Computed values

The Cl–Cl complex, with each Cl sitting off-centre in its own Ru vacancy, in hexagonal ruthenium metal (P6_3/mmc) (96-site supercell, 2.84 Å apart on lattice sites 2.71 Å apart, no shared host neighbours, each Cl beside 3 Ru) was studied in RPBE on rescaled r2SCAN geometries (remark: the same calculation in r2SCAN missed its lab check on indium's pairs in Cu and Ag; may include binding to the vacancy beside Cl), where its binding energy (positive if they attract) equals 1.024 eV.

The pair of an off-centre F in a vacant Mo site and a substitutional S on the Mo site in cubic molybdenum (Im-3m) (supercell of 108 sites, pair distance 5.00 Å, ideal sites 4.46 Å apart, no shared host neighbours, F with 5 neighbouring Mo) was studied in PBEsol on rescaled r2SCAN geometries (remark: the same calculation in r2SCAN missed its lab check on indium's pairs in Cu and Ag; may include binding to the vacancy beside F), where its binding energy (positive if they attract) equals -0.016 eV.

Interstitial B paired with Ag substituting for Cu in cubic copper (Fm-3m) (separated by 2.14 Å, 4 host atoms adjacent to both, 5 Cu around B, 108-site supercell) was studied in RPBE on rescaled r2SCAN geometries (remark: not checked against measurements; the lone B has another site of nearly the same energy), where its binding energy (positive if they attract) equals -0.283 eV.